Calculated properties

transition-state theory on optB88-vdW//r2SCAN+rVV10 predicts that the reaction [C2H3O2]* + Ru(PhEt)(Et-chd) → [C2H3O2]Ru(PhEt)* + Et-chd (Ru(PhEt)(Et-chd) = (1-ethyl-1,4-cyclohexadiene)(ethylbenzene)ruthenium) at a full inhibitor layer of acetic acid (bound by AcOH → C2H3O2* + ½ H2; 7.6 per nm²), less one molecule per cell, on bare (0001) face of ruthenium (10 Pa gas pressure, 1.57 nm² cell) (remark: not checked against measurements; from a constrained structure, not a true saddle; with estimated vibrations) has a log10 of the reactive sticking probability at 250 °C of -20.1.
transition-state theory on rev-vdW-DF2//r2SCAN+rVV10 gives the reaction AlHMe2 → AlMe2* + H* (AlHMe2 = hydridodimethylaluminium) at a full inhibitor layer of aniline (bound by aniline → C6H6N* + ½ H2; 5.4 per nm²), less one molecule per cell, on bare (111) face of copper (10 Pa gas pressure, 1.48 nm² cell) (remark: not checked against measurements; with estimated vibrations) a log10 of the reactive sticking probability at 250 °C of 0.0.
transition-state theory on rev-vdW-DF2//r2SCAN+rVV10 predicts that the reaction Mo(C6H6)2 → C12H11Mo* + H* (by C-H scission) at a full inhibitor layer of aniline (bound by aniline → C6H6N* + ½ H2; 2.7 per nm²), less one molecule per cell, on bare (110) face of tungsten (10 Pa gas pressure, 1.48 nm² cell) (remark: not checked against measurements; a spectator ligand has slipped on or left its metal; a structure isn't fully relaxed; an unconfirmed saddle; other bonds change too; with estimated vibrations) has a log10 of the reactive sticking probability at 250 °C of 0.0.
transition-state theory on HSE06-D3(BJ)//r2SCAN+rVV10 predicts that the reaction MoO2Cl2 → MoO2Cl* + Cl* at a full inhibitor layer of aniline (bound by aniline + OH* → C6H6N* + H2O; 3.6 per nm²), less one molecule per cell, on wz-CoO(0001) with 5.7 bridging OH nm⁻², as a model of the native oxide on cobalt (10 Pa gas pressure, 1.40 nm² cell) (remark: not checked against measurements; from a constrained structure, not a true saddle; the constraint may raise the top; with estimated vibrations) has a log10 of the reactive sticking probability at 400 °C of 0.0.
transition-state theory on optB88-vdW//r2SCAN+rVV10 predicts that the reaction N-H* + Hf(NMe2)4 → N-Hf(NMe2)3* + HNMe2 (Hf(NMe2)4 = tetrakis(dimethylamido)hafnium) on θ-TaN(0001) terminated by a full layer of NH at the next N sites (10 Pa gas pressure, 0.89 nm² cell) (remark: r2SCAN+rVV10 missed its lab check on sticking probabilities; crowded by its periodic images; its electronic state is in doubt) has a log10 of the reactive sticking probability at 250 °C of -9.6.
transition-state theory on optB88-vdW//r2SCAN+rVV10 gives the reaction Mo(CO)6 → Mo(CO)5* + CO* at a full inhibitor layer of 1-hexyne (bound by BuCCH → C6H9* + ½ H2; 5.6 per nm²) on clean TiN(100) surface (10 Pa gas pressure, 1.78 nm² cell) (remark: not checked against measurements; from a constrained structure, not a true saddle; the inhibitors move aside, over an unknown barrier; with estimated vibrations) a log10 of the reactive sticking probability at 250 °C of -43.0.
transition-state theory on HSE06-D3(BJ)//r2SCAN+rVV10 gives the reaction O-H* + Hf(NEtMe)4 → O-Hf(NEtMe)3* + HNEtMe (Hf(NEtMe)4 = tetrakis(ethylmethylamido)hafnium) on α-cristobalite SiO₂(101) with 4.9 Q³ silanols per nm² (10 Pa gas pressure, 1.63 nm² cell) (remark: r2SCAN+rVV10 missed its lab check on sticking probabilities; an upper limit; no saddle was found) a log10 of the reactive sticking probability at 250 °C of 0.0.
transition-state theory on ωB97M-V//r2SCAN+rVV10 predicts that the reaction O-H* + HfCl4 → O-HfCl3* + HCl at a full inhibitor layer of butanethiol (bound by BuSH + NH2* → C4H9S* + NH3; 3.8 per nm²), less one molecule per cell, on aminated m-HfO₂(001) (3.8 μ-NH₂ and 3.8 μ-OH per nm²) (10 Pa gas pressure, 1.06 nm² cell) (remark: not checked against measurements; no saddle was found; the products lie above the transition state; the slab has a lower form; with estimated vibrations) has a log10 of the reactive sticking probability at 250 °C of 0.0.
transition-state theory on rev-vdW-DF2//r2SCAN+rVV10 predicts that the reaction O-H* + Hf(NMe2)4 → O-Hf(NMe2)3* + HNMe2 (Hf(NMe2)4 = tetrakis(dimethylamido)hafnium) on Si0.5Ge0.5(100), with OH on each dimer's Si and H on its Ge, on alternate sides of the row (1.22 nm² cell, gas at 10 Pa) (remark: this method missed its lab check on sticking probabilities; an upper limit; no saddle was found; one random arrangement of the alloy) has a log10 of the reactive sticking probability at 250 °C of 0.0.